First-principles data

crystal	symmetry	method	ΔE_mix vs. F-43m GaN and F-43m AlN [meV/atom]
CuAu-ordered AlGaN2	P-4m2	DFT-PBEsol	1.476
Al3GaN4	P-43m	DFT (LDA)	0.560